[PBEsol on r²SCAN+rVV10 geometries] polar Pca2_1 Hf0.5Zr0.5O2(001) slab between the (110) faces of two molybdenum electrodes shorted together, 8 cation planes thick, ordered alloy, bcc Mo strained to fit the film, abrupt single-domain model, polarization counted from cubic fluorite, with Ta in place of all the outermost cations and 1/2 O added for each outermost cation at its top interface (remark: not checked against measurements; such voltages were far off in lab checks, mostly with the wrong sign): built-in bias from the top-minus-bottom electron barrier difference at zero electric displacement = 0.09 V
[PBEsol on r²SCAN+rVV10 geometries] a shorted capacitor of polar (Pca21) Hf0.5Zr0.5O2 (001) between W(110) electrodes, 8 cation planes thick, ordered alloy, bcc W strained to fit the film, abrupt single-domain model, polarization counted from cubic fluorite, with Nb in place of all the outermost cations and 1/2 O added for each outermost cation at its top interface (remark: not checked against measurements; such voltages were far off in lab checks, mostly with the wrong sign): built-in bias from the top-minus-bottom electron barrier difference at zero electric displacement = -0.09 V
[r²SCAN+rVV10] tetragonal (P4mm) PbTiO3(001) sandwiched between SrO-terminated SrRuO3(001) electrodes under short-circuit conditions, 17 cation planes thick, ending in TiO2, cubic perovskite SrRuO3 strained to fit the film, abrupt single-domain model, with Zr in place of all the outermost cations at its top interface (remark: not checked against measurements; sensitive to spin; a band edge is near the Fermi level in r2SCAN+rVV10, so carriers may spill into the film; carriers spilled into the film in r2SCAN+rVV10, so barriers and fields reflect a pinned band edge, not the interface; such voltages were far off in lab checks, mostly with the wrong sign): built-in bias from the top-minus-bottom electron barrier difference at zero electric displacement = -0.14 V
[LDA on r²SCAN+rVV10 geometries] Al(111)/wz-Al0.67Sc0.33N(0001)/Al(111) heterostructure under short-circuit conditions, 8 cation planes thick, ordered alloy with zigzag chains of the rarer cation, fcc Al strained to fit the film, abrupt single-domain model, with 1/3 N removed and 1/3 O added for each outermost cation at its top interface (remark: not checked against measurements; an electrode reconstructed; a band edge may be pinned at the Fermi level; such voltages were far off in lab checks, mostly with the wrong sign): built-in bias from the top-minus-bottom electron barrier difference at zero electric displacement = -0.34 V